Calculated properties

CCHCHCHCH(C)O(a) → CHCHCHC(a) + CCHO(a) on the ruthenium (10-11) surface; RPBE//rev-vdW-DF2; Ea from the adsorbed reactant 0.43 eV
Si2H6* → 2 SiH3* on O-precovered Mo(110) (10.7 O/nm²), simulation cell of 1.12 nm² in the surface plane; RPBE//rev-vdW-DF2 (remark: the layer rearranges into a higher form than its reference, and a lower one may exist; an adsorbate has partly split; an adsorbed state may be short-lived; it may split as it lands; the layer has a lower arrangement that the search missed; the reactant is unbound in this method, so this means little); Ea from the adsorbed reactant 0.63 eV